DFT results

When a surface Zn atom (bonded to O and 2 F, and to Cl of the adsorbate; 0.1 Å below the adsorbate-free surface's top heavy atom) beside reacted TaCl5 (split into Cl4Ta (on F, O and Zn) and Cl (on Zn)) on fluorinated wurtzite ZnO(10-10), with 11.9 F per nm² (coverage 0.75 per nm²) is calculated with r²SCAN+rVV10 (remark: the surface is metastable, as it has a lower form; other products may be lower), the zinc–oxygen bond length is 1.89 Å, the min. Zn-F bond distance is 1.92 Å, the largest bonded Zn–F distance is 2.08 Å and the length of the Zn-Cl bond to the adsorbed species is 2.25 Å.